formula	system	method	net spin on the atom (in its Voronoi cell) [electrons]	net s spin on the atom (in its PAW sphere) [electrons]	net p spin on the atom (in its PAW sphere) [electrons]	net d spin on the atom (in its PAW sphere) [electrons]
Si	substitutional Au dopant neighboring a substitutional Al dopant, charge +1, spin 1/2, about Cs symmetry, nucleus: Si with 4 Si at 2.35 to 2.36 Å, 3.74 Å from the atom with the most spin, mean of 2 alike	HSE06	0.030	0.002	0.013	0.001